Simulation summary

We ran DFT (LDA) on Hf<sub>4</sub>FePt (#124) and found that its DOS within ~0.4 eV of E<sub>F</sub> is 1.057 states/eV per atom.
When a neutral Cu antisite on the Al site (next to 3 Cu) in Y<sub>3</sub>CuAl<sub>3</sub> (#2) (relative to the pure elements, supercell of 28 atoms) is calculated with BEEF-vdW (remark: doubtful: it includes the strain energy of another functional's geometry), the E<sub>form</sub> is 0.65 eV.
When the (010) surface of Ga2AlBAs4 (Cm) (7.7 Å film) is calculated with DFT (r2SCAN), the ionization potential (IP) is 5.30 eV.
We ran PBEsol+D3 on a B atom occupying a Si lattice site in SiTe<sub>2</sub> (#15) (substitution level 1/12) (remark: doubtful: it includes the strain energy of another functional's geometry) and found that its ΔE<sub>sub</sub> is 1.36 eV.